ωB97X-D3(BJ) gives the gas-phase insertion reaction of SiF$_2$ with WF$_6$ giving W(SiF$_3$)F$_5$ a length of the first reactant's tungsten–fluorine bond undergoing reaction of 1.84 Å, a MBO of the reacting W–F bond in reactant 1 of 1.09 and a Hirshfeld partial charge on the W atom of the first reactant of 0.99 e.
PBEsol on rescaled r2SCAN geometries predicts that a free-standing 0.49 nm thick (110) film of zirconium(III) nitride (#225) (3 atomic layers) (remark: not checked against measurements) has a per-atom excess energy E$_{exc}$ vs. bulk (0 K) of 0.918 eV atom⁻¹ and an excess energy normalized by the nominal surface area at 0 K of 3.01 J/m2.
PBEsol predicts that perovskite SrTiO3 with 1 Sr for Ti and 1 O vacancy in 8 formula units (lowest arrangement found, stress-free, space group P1, pseudocubic axes a ≤ b ≤ c) (remark: not checked against measurements; omits the quantum motion that keeps real SrTiO3 non-polar; includes local shifts around the defects) has a mean Ti polar displacement along the a axis of 0.134 Å, a polar displacement parallel to b averaged over titanium sites of 0.096 Å and a site-averaged Ti polar displacement δ$_c$ of 0.102 Å.
PBEsol predicts that AlN (P63mc) (wurtzite structure, in biaxial tension in (0001), equal strains in the plane, free along its normal) (remark: not checked against measurements; the crystal gives way abruptly) has an ideal biaxial tensile strength σ$_{id}$ (first peak in true stress) of 21.3 GPa and an in-plane equibiaxial strain ΔL/L$_0$ at the stress peak of 7 %.